First-principles data

Q: What does r2SCAN give for a free-standing 0.74 nm diameter [2-1-10] nanowire of Re (P63/mmc) (8 atoms per repeat)?
A: The fraction of bulk bonds broken in the ideal cut (bond cutoff 3.29 Å) is 33 % and the share of atoms with fewer nearest neighbours than in the bulk (ideal cut) is 88 %.

Q: What does LAK on r2SCAN geometries give for a Zn atom (bonded to 4 O; 2.55 Å from the defect) at interstitial H (charge +1; as a hydroxyl; nearest metals Ga at 2.4 Å, Zn at 2.6 Å, Ga at 2.7 Å, Ga at 3.3 Å and In at 3.4 Å) in amorphous multicomponent oxide with In, Ga and Zn cations in a mole ratio of 1:2:1 (remark: such values missed their lab check; a learned potential made the glass)?
A: The ⁶⁷Zn quadrupolar coupling constant C_Q is -10.3 MHz.

Task: estimate the ωB97X-D3(BJ) result for the pre-reactive complex in the gas-phase reaction of MoF₅ with CH₃CH(CH₃)OH forming Mo(CH₃CH(CH₃)O)F₄ and HF (doublet).
Answer: entropy difference ΔS vs. free reactants (298 K, 1 bar) -176.5 J/(mol K), Hirshfeld fragment charge (first reactant) -0.27 e and excess of spin-up over spin-down electrons on the first reactant's atoms 0.98

Task: estimate the r2SCAN with half a core hole result for an O atom (of a hydroxyl; neighbours In at 2.08 Å (which has 6 O), In at 2.13 Å (6 O), Zn at 2.15 Å (5 O); H at 1.005 Å; 1.01 Å from the defect) at interstitial H (charge +1; as a hydroxyl; nearest metals In at 2.5 Å, Ga at 2.5 Å, In at 2.6 Å, In at 2.7 Å and Zn at 2.8 Å) in amorphous In-Ga-Zn oxide (In:Ga:Zn = 3:1:2) (remark: such values missed their lab check; a learned potential made the glass).
Answer: O K-edge absorption onset shift relative to the same atom without the defect 2.03 eV and E_centroid(with defect) − E_centroid(without defect) for the same atom's O K-edge absorption 1.60 eV

Q: What does PBEsol give for adsorbed atomic O on the (110) surface of RuAl (Pm-3m) (unreconstructed, with the step along [1-11], on the vicinal (5 4 -1) surface with terraces 10.9 Å wide, one O per 10.3 Å of step, with O at the step, bonded to 1 Al of the step's edge and 1 Ru of the step's edge) (remark: not checked against measurements)?
A: The ΔE vs. lowest-energy terrace site is -0.04 eV.

Q: What does DD-r2SCAN give for a V_Al center in zinc blende AlAs (No. 216) (net spin 1 μB at charge -2 and 0 μB at charge -3)?
A: The trap level Et − Ev (-2/-3) is 1.50 eV and the trap depth Ec − Et (-2/-3) is 0.85 eV.

Q: What does RPBE//rev-vdW-DF2 give for C-covered Ni₂Al₃(101̄1) surface with Al termination (atomic C adlayer) (1.21 nm² cell) (remark: not checked against measurements)?
A: The E_f per adsorbate at 0.8 nm⁻² (average, referenced to CH₄(g) and H₂(g)) is 1.38 eV and the E_f per adsorbate at 4.1 nm⁻² (average, referenced to CH₄(g) and H₂(g)) is 1.81 eV.

Q: What does HSE06-D3(BJ)//r2SCAN+rVV10 give for the reaction Cu(CO)2* + Br* → Cu vacancy + CuBr(CO)2(g) at a top Cu atom (originally bonded to 3 Br) on CuBr(110) surface (1.78 nm² cell) (remark: not checked against measurements; a state may be metastable; the whole slab distorted, so it may not be the real surface)?
A: The ΔE_des of the etch product is 1.73 eV.